Computed values

trigonal La₃MgTa₅O₁₈ (lanthanum magnesium tantalum oxide) in P321 by PBEsol → e33,max 0.19 C/m2, hydrostatic charge constant (dh) 0.0 pC/N, maximum thickness-extensional electromechanical coupling k_t² 0.1 %, maximum thickness-shear mode (TSM) coupling k² 0.6 %, maximum e31,f 0.57 C/m2, maximum energy harvesting figure of merit e31,f²/ε 1.5 GPa
rhombohedral ZrPbO₃ in R3c by PBEsol → e33,max 6.29 C/m2, maximum longitudinal piezoelectric strain coefficient 62.1 pC/N, g33,max 62.2 mV m/N, largest shear component of the piezoelectric tensor dij 118.7 pC/N, hydrostatic charge constant (dh) 32.1 pC/N, maximum thickness-extensional electromechanical coupling k_t² 30.0 %
tetragonal AlKSiS₄ in I-4 by LDA → e33,max 0.26 C/m2, maximum longitudinal piezoelectric strain coefficient 8.1 pC/N, g33,max 124.5 mV m/N, largest shear component of the piezoelectric tensor dij 17.4 pC/N, hydrostatic charge constant (dh) 0.0 pC/N, maximum thickness-extensional electromechanical coupling k_t² 2.3 %
Li2CaSiO4 in Pc by PBEsol → e33,max 1.19 C/m2, maximum longitudinal piezoelectric strain coefficient 23.5 pC/N, g33,max 224.9 mV m/N, largest shear component of the piezoelectric tensor dij 46.9 pC/N, hydrostatic charge constant (dh) 9.5 pC/N, maximum thickness-extensional electromechanical coupling k_t² 15.1 %
orthorhombic RbHClF in Pmn2₁ by r²SCAN → e33,max 0.36 C/m2, maximum e31,f 0.33 C/m2
monoclinic Ga₂O₃ (gallium oxide) in Cc by PBEsol → e33,max 2.19 C/m2, maximum longitudinal piezoelectric strain coefficient 21.9 pC/N, g33,max 114.8 mV m/N, largest shear component of the piezoelectric tensor dij 28.6 pC/N, hydrostatic charge constant (dh) 13.3 pC/N, maximum thickness-extensional electromechanical coupling k_t² 17.2 %
rhombohedral CaNH in R3m by PBEsol → e33,max 1.28 C/m2, maximum longitudinal piezoelectric strain coefficient 20.0 pC/N, g33,max 72.8 mV m/N, largest shear component of the piezoelectric tensor dij 40.0 pC/N, hydrostatic charge constant (dh) 8.7 pC/N, maximum thickness-extensional electromechanical coupling k_t² 4.7 %